Simulation summary

Formula  Case  Functional  Remark  s-orbital spin population in the atom's PAW sphere [electrons]  p spin population ρ_p inside the atom's PAW sphere [electrons]  d component of the site-projected spin magnetisation (PAW sphere) [electrons]
low-density amorphous InGaZnO₄ (5.53 g/cm³)  In atom (neighbours O at 2.09, 2.15, 2.16 and 2.16 Å; nearest metal Zn at 2.91 Å; 1.85 Å from the defect) with the most spin in its sphere at an O vacancy (charge +1; the missing O was bonded to 3 In and 1 Zn; nearest metals In at 1.9 Å, Zn at 2.2 Å, In at 2.5 Å, In at 2.8 Å and In at 2.9 Å)  LAK on r2SCAN geometries  a learned potential made the glass; this form is never the stable one in HSE06  0.080  0.066  0.011